Computed values

gaseous CF3OO⁺, triplet, in loosely held pieces, cation of: trifluoromethylperoxyl radical
functional: ωB97X-D3(BJ)
lowest Hirshfeld spin population on one O atom: 0.89
highest Hirshfeld spin population on one O atom: 1.08

gaseous MoO2H2⁺, doublet, rearranged, cation of: dihydridodioxomolybdenum
functional: ωB97X-D3(BJ)
lowest Hirshfeld spin population on one O atom: -0.02
highest Hirshfeld spin population on one O atom: 0.08
lowest Hirshfeld spin population on one H atom: 0.00
highest Hirshfeld spin population on one H atom: 0.01